derived from AMSET without the carriers' screening of phonons (r2SCAN's bands fitted to HSE06's, with spin-orbit coupling), and from the phonons' Boltzmann equation (r2SCAN+rVV10) gives Na5InS4 [P2_1/m] a dimensionless figure of merit at 600 K, optimised over electron concentration, with the phonon thermal conductivity scaled from 300 K of 0.135.